Simulation summary

Within DFT (r2SCAN), an orthorhombic Pt3Hf(100) slab in Pmmn, No. 59 is found to have a surface energy of 1.9 J/m².

Within DFT (r2SCAN), a trigonal Hf6ON2(11-21) slab in P-31m, No. 162 is found to have a surface energy of 1.8 J/m².

Within DFT (r2SCAN), a tetragonal AlPt7Ca2P3(001) slab in I-4m2, No. 119 is found to have a surface energy of 1.3 J/m².

The (101) surface of Sc3TeS in P21/m was studied in DFT (r2SCAN), where its surface energy equals 0.9 J/m².

Within DFT (r2SCAN), a cubic Rh4GdSr(210) slab in F-43m, No. 216 is found to have a surface energy of 1.6 J/m².

an orthorhombic GaNbSi(110) slab in Fdd2, No. 43 was studied in DFT (r2SCAN), where its surface energy equals 1.8 J/m².

The (130) surface of Zr3GaO in Cmcm was studied in r2SCAN+rVV10, where its surface energy equals 1.8 J/m².

an orthorhombic In4Te3(010) slab in Pnnm, No. 58 was studied in r2SCAN+rVV10, where its surface energy equals 0.4 J/m².

As measured, Mg (P63/mmc) has a mean surface energy of 0.79 J/m². Within DFT (r2SCAN), a cubic Mg(100) slab in Fm-3m, No. 225 is found to have a surface energy of 0.8 J/m².

Within DFT (r2SCAN), a monoclinic Ga7Pd4La3(001) slab in C2/m, No. 12 is found to have a surface energy of 1.0 J/m².

an orthorhombic AuSr2N(010) slab in Cmcm, No. 63 was studied in DFT (r2SCAN), where its surface energy equals 0.5 J/m².

The (100) surface of Sc5Ge2Sb2 in Cmce was studied in DFT (r2SCAN), where its surface energy equals 0.7 J/m².

Within r2SCAN+rVV10, an orthorhombic Nd3S2Br5(010) slab in Pnma, No. 62 is found to have a surface energy of 0.3 J/m².

Within DFT (r2SCAN), a monoclinic AuCd11Hg12O24(11-1) slab in C2/m, No. 12 is found to have a surface energy of 0.6 J/m².

The (10-10) surface of ScAs in P63/mmc was studied in DFT (r2SCAN), where its surface energy equals 1.1 J/m².

Within r2SCAN+rVV10, the (14-50) surface of La3Pd4 in R-3 is found to have a surface energy of 1.1 J/m².

an orthorhombic In3PTe3(100) slab in Pmn21, No. 31 was studied in DFT (r2SCAN), where its surface energy equals 0.4 J/m².

a trigonal GaFe4Mn(10-13) slab in P3m1, No. 156 was studied in DFT (r2SCAN), where its surface energy equals 2.1 J/m².

Within r2SCAN+rVV10, the (110) surface of Y5AuTe4 in I4/m is found to have a surface energy of 0.8 J/m².

a monoclinic Zn3SeS2(33-1) slab in Cc, No. 9 was studied in r2SCAN+rVV10, where its surface energy equals 0.6 J/m².

Within DFT (r2SCAN), a rhombohedral Fe9Ti2Er(01-15) slab in R-3m, No. 166 is found to have a surface energy of 2.4 J/m².

Within DFT (r2SCAN), the (101) surface of Ti2NbZn in I4/mmm is found to have a surface energy of 2.1 J/m².

Within r2SCAN+rVV10, an orthorhombic PtGeS(010) slab in Pca21, No. 29 is found to have a surface energy of 1.0 J/m².

Within DFT (r2SCAN), the (0001) surface of Co3Si2 in P-3m1 (no spin) is found to have a surface energy of 2.1 J/m².

a tetragonal Hf5Se4(120) slab in I4/m, No. 87 was studied in DFT (r2SCAN), where its surface energy equals 0.8 J/m².

The (310) surface of TlNbOI4 in C2 was studied in r2SCAN+rVV10, where its surface energy equals 0.3 J/m².

Within DFT (r2SCAN), a tetragonal Hf3Ge(111) slab in P42/n, No. 86 is found to have a surface energy of 2.0 J/m².

The (332) surface of Zr4ZnSi in P4/mcc was studied in DFT (r2SCAN), where its surface energy equals 1.9 J/m².

a triclinic Hf3Sc4O12(112) slab in P-1, No. 2 was studied in DFT (r2SCAN), where its surface energy equals 1.0 J/m².

Within r2SCAN+rVV10, a rhombohedral CuCs3S2(11-20) slab in R-3c, No. 167 is found to have a surface energy of 0.3 J/m².

Within DFT (r2SCAN), a trigonal Al5ZnCu4(01-13) slab in P-3m1, No. 164 is found to have a surface energy of 1.2 J/m².

a cubic Hf3MgN(100) slab in Pm-3m, No. 221 was studied in DFT (r2SCAN), where its surface energy equals 1.7 J/m².